MACE-MPA-0 (machine-learned potential) run on Hg7S2Te5 in R3m, No. 160 finished: formation energy per atom = -0.1 eV per atom